We ran r²SCAN on LaNiIn4 [Pmma] and found that its Ni NQCC (absolute value) is 6.23 MHz and its highest Ni NQR frequency is 3.20 MHz.

We ran r²SCAN+rVV10 on Zn$_2$AsAt [No. 122] and found that its As NQCC (absolute value) is 6.22 MHz, its highest As NQR frequency is 3.11 MHz, its EFG V$_{zz}$ (At) is -14.4 ×10²¹ V/m² and its EFG asymmetry parameter η at the At site is 0.00.

We ran r²SCAN+U+rVV10 on AgFeBrCl$_3$ [No. 1] and found that its Br NQCC (absolute value) is 146 MHz and its highest Br NQR frequency is 81.6 MHz.

We ran r²SCAN on LaCrS$_3$ [No. 62] and found that its Cr NQCC (absolute value) is 9.48 MHz and its highest Cr NQR frequency is 4.95 MHz.